Calculated properties

crystal  symmetry  system  method  remark  result
ordered TiTe$_{0.75}$Se$_{0.25}$  C2  -  PET-OMat-S (machine-learned potential)  without LO-TO splitting  top optical phonon 271 cm-1
InAg$_3$  I4/mmm  -  DFT (LDA)  -  energy of formation -0.1 eV/atom
CrHf$_2$N$_3$  Immm  (001) plane strained biaxially by -1.5%  DFT-PBEsol  -  net moment 0.3 μB/atom
Zn$_2$Hg$_2$Se$_3$Te  Cm  -  DFT-r2SCAN  -  density 6.791 g/cm³; mean distance to the nearest neighbour 2.526 Å; lattice constant a 14.17 Å; lattice constant b 4.265 Å; lattice constant c 7.371 Å; β of the conventional cell 100.1 °